With DFT (r2SCAN), we obtain for an In atom (neighbours O at 2.06, 2.10, 2.12, 2.16, 2.40 and 2.64 Å; nearest metal Ga at 3.18 Å; 4.85 Å from the defect) at an O vacancy (charge +1; the missing O was bonded to 1 In, 1 Ga and 1 Zn; nearest metals Ga at 1.9 Å, Zn at 2.0 Å, In at 2.9 Å, Ga at 3.1 Å and Ga at 3.2 Å) in amorphous mixed oxide of indium, gallium and zinc in the atomic proportions 1:2:1 (remark: not checked against measurements; a learned potential made the glass; this method's Ga and In couplings were 30 to 70% too small in two measured radicals; the isotropic part lacks core polarization; this form is never the stable one in HSE06) an isotropic ¹¹⁵In HFCC of 73.5 MHz, a ¹¹⁵In hyperfine interaction along the principal axis of weakest coupling of 71.2 MHz, a middle eigenvalue of the In-115 hyperfine matrix (ordered by magnitude) of 71.9 MHz and an A_max(¹¹⁵In) (hyperfine principal value of largest magnitude) of 77.4 MHz.